DFT results

Cd3S2Te (P63mc), (10-10) surface, 11.1 Å film | HISS | calculated band gap 1.83 eV
Cd₃HgMg₄S₂Se₆ (Cm, No. 8) | HSE06 | calculated band gap 1.82 eV
AuAg₃In (R3m, No. 160) | HSE06 | calculated band gap 0.00 eV
Sc₂InS (R3̄m, No. 166) | HISS | calculated band gap 0.00 eV
LaIrIn2 (Cmcm) | r²SCAN+SOC | calculated band gap 0.00 eV
Ga5BAs6 (Pm) | HSE06 | calculated band gap 1.15 eV
GaAl2P3 (P31m), (10-10) surface, 5.8 Å film | r2SCAN | calculated band gap 1.56 eV
CaZn3RuO6 (R-3c) | HSE06 | calculated band gap 1.73 eV
UBiTe (P4/nmm, No. 129), (100) face, 8.7 Å thick film | HSE06 | calculated band gap 0.00 eV
BaPdSi₃ (I4mm, No. 107) | HSE06 | calculated band gap 0.00 eV
Y3Au2Zn (P4/mmm), (110) surface, 5.0 Å film | HSEsol | calculated band gap 0.00 eV
Ta₂NbRu (Fm3̄m, No. 225), (110) face, 11.3 Å thick film | HISS+SOC | calculated band gap 0.00 eV
MnFe₂Ni₂ (R3̄m, No. 166) | HISS | calculated band gap 0.00 eV
AgBi2SbTe4 (I4/mmm) | HISS | calculated band gap 0.00 eV
ScNbPt₂Sn₂ (Pmn2₁, No. 31), (100) face, 8.8 Å thick film | r2SCAN (remark: doubtful: the gap is so narrow that the bands may be crossed or inverted) | calculated band gap 0.13 eV
strontium stannate (R3̄c, No. 167) | HSE06 | calculated band gap 3.47 eV [expt.: SrSnO3 (perovskite, Pnma): optical gap = 4.06 eV]
GaAl₄N₅ (I4̄, No. 82), (100) face, 10.4 Å thick film | HSEsol | calculated band gap 1.86 eV
CrRh (Cmmm, No. 65), (100) face, 5.7 Å thick film | mBEEF | calculated band gap 0.00 eV
MnPdP (P4/nmm, No. 129), (100) face, 5.4 Å thick film | HSE12s | calculated band gap 0.00 eV
Mo₂RhNi (Pmmm, No. 47), (110) face, 6.6 Å thick film | HSE06 | calculated band gap 0.00 eV
RhNi3Se8 (P-3m1) | HSE06+D3(BJ) | calculated band gap 0.00 eV
InAl2NP2 (I-4m2) | HISS | calculated band gap 1.47 eV
CaPtCuGa2 (P4/nmm), (100) surface, 4.3 Å film | HSE06 | calculated band gap 0.00 eV
BaNi₂Ga₂ (I4/mmm, No. 139), (100) face, 10.4 Å thick film | HSEsol | calculated band gap 0.00 eV
Y₅TiN₆ (C2/m, No. 12), (010) face, 10.1 Å thick film | HISS+SOC | calculated band gap 0.00 eV
Zr2AlSi2 (C2/c) | HSE06 | calculated band gap 0.00 eV
Cs₂NaTiCl₆ (Fm3̄m, No. 225), (110) face, 14.6 Å thick film | HSE06 | calculated band gap 2.25 eV
Ga₆Sn (P4/nbm, No. 125) | SCAN+rVV10 | calculated band gap 0.00 eV
TiWSi (Pnma, No. 62) | HSE06 | calculated band gap 0.00 eV
FeCr2Se4 (C2/m), (010) surface, 3.6 Å film | HSE12 (remark: doubtful) | calculated band gap 1.02 eV
CsLiSeO₄ (F4̄3m, No. 216), (110) face, 14.4 Å thick film | HSE06 | calculated band gap 5.64 eV
ZnMoF6 (R-3), (11-20) surface, 7.8 Å film | HSE12s (remark: doubtful: the result may owe much to the strain of another method's geometry) | calculated band gap 0.18 eV